Computed values

WC predicts that rock-salt BaTe (Fm-3m) (-1.5% biaxial strain in the (001) plane) has a calculated minimum direct band gap of 1.669 eV.

HISS+SOC gives TiNbWAl (P4mm) (at 5 GPa) a density of states within about 0.2 eV of the Fermi energy of 0.286 states/eV per atom and an average Fermi velocity of 3.987 10⁵ m/s.

GLLB-SC predicts that Cd3MgSeTe3 (Amm2) has an average electron effective mass of 0.11 m₀.

HSE06 predicts that delafossite CuGaO2 (R-3m) has a lattice parameter a of 2.980 Å, a c lattice constant of 17.14 Å, a ρ of 6.247 g/cc and a mean NN distance of 1.888 Å. Experimentally, it has a = 2.977, c = 17.171 Å (delafossite) and a density of 6.034 g/cm³ (X-ray).

TASK gives Cl6Cs2KRh (Fm-3m) a calculated band gap E_g of 2.2 eV.

PBEsol predicts that PbSe5Sr4 (I4/m) has a V/N of 30 Å3/atom.

mTASK predicts that MgSc2Se4 (R-3m) has an average electron effective mass of 1.43 m₀.

TASK predicts that Ba2AuP (Fm-3m) has a calculated minimum direct band gap of 1.771 eV.